Computed values

crystal	system	method	remark	result
gallium zinc oxide (amorphous, 1 Ga per 1 Zn)	O atom (neighbours Ga at 1.81 Å (which has 4 O), Zn at 1.90 Å (4 O), Zn at 1.98 Å (4 O)), defect-free, melt-quenched sample 5, broadened by 1 eV, energy scale aligned to the experimental peak of ZnO	r2SCAN with half a core hole	such values missed their lab check; a learned potential made the glass	O K-edge onset energy (σ = 0.25 Mb) 532.35 eV; O K-edge XAS centroid (528–548 eV) 538.89 eV; oxygen K-shell absorption peak energy Ep (only peak) 537.0 eV
amorphous InGaZnO_x (In/Ga/Zn molar ratio 5/1/6)	O atom (neighbours Zn at 1.96 Å (which has 4 O), Zn at 2.02 Å (4 O), Zn at 2.08 Å (3 O), In at 2.26 Å (6 O); 2.35 Å from the defect) at an O vacancy (charge 0; the missing O was bonded to 4 Zn; nearest metals Zn at 1.6 Å, Zn at 1.6 Å, Zn at 1.7 Å, Zn at 2.1 Å and Ga at 3.5 Å), smeared by 1 eV, energy axis anchored to the peak position measured for ZnO	r2SCAN with half a core hole	such values missed their lab check; a learned potential made the glass	O K-edge onset energy (σ = 0.25 Mb) 531.83 eV; O K-edge XAS centroid (528–548 eV) 538.36 eV; position of the 1st of 2 absorption peaks at the O K edge 534.4 eV; photon energy of O K-edge absorption peak 2 of 2 543.5 eV
indium zinc oxide (amorphous, 2 In per 1 Zn)	O atom (neighbours In at 2.04 Å (which has 6 O), In at 2.05 Å (5 O), In at 2.11 Å (5 O)), defect-free, melt-quenched sample 8, broadened by 1 eV, energy scale aligned to the experimental peak of ZnO	LAK with a full core hole on r2SCAN geometries	such values missed their lab check; a learned potential made the glass	O K-edge onset energy (σ = 0.25 Mb) 531.54 eV; O K-edge XAS centroid (528–548 eV) 538.24 eV; position of the 1st of 2 absorption peaks at the O K edge 533.1 eV; photon energy of O K-edge absorption peak 2 of 2 536.4 eV
amorphous InGaZnO_x (In/Ga/Zn molar ratio 2/1/1)	O atom (of a hydroxyl; neighbours In at 2.13 Å (which has 4 O), In at 2.39 Å (6 O), In at 2.57 Å (6 O); H at 0.968 Å; 0.97 Å from the defect) at interstitial H (charge +1; as a hydroxyl; nearest metals In at 2.6 Å, In at 2.8 Å, In at 2.8 Å, In at 3.0 Å and Ga at 3.1 Å), smeared by 1 eV, energy axis anchored to the peak position measured for ZnO	LAK with a full core hole on r2SCAN geometries	such values missed their lab check; a learned potential made the glass	O K-edge onset energy (σ = 0.25 Mb) 532.74 eV; O K-edge XAS centroid (528–548 eV) 538.79 eV; position of the 1st of 2 absorption peaks at the O K edge 535.1 eV; photon energy of O K-edge absorption peak 2 of 2 541.6 eV